Crystal & System & Functional & Remark & Result \\
\hline
Mg on In's site near the interface of amorphous Al2O3 on amorphous In3GaZn2O8 & 2.4 Å into the amorphous In3GaZn2O8 from interface 1 & r2SCAN & one site in one model; a metastable level in HSE06; the glass itself may hold the carrier; the same calculation in HSE06 missed its lab check & E(0/-1) − E_V, with E_V of amorphous In₃GaZn₂O₈ 0.30 eV \\
near-interface oxygen vacancy in a-HfO₂/a-In₃GaZn₂O₈ & 6.4 Å deep in the a-In₃GaZn₂O₈ layer measured from interface 1, bonded to 1 Ga, 2 In and 1 Zn & r2SCAN & one site in one model; one charge is only metastable; not converged with the cell's size; a lower structure may be missing; the same calculation in HSE06 missed its lab check & E(+2/+1) − E_V, with E_V of amorphous In₃GaZn₂O₈ 2.63 eV \\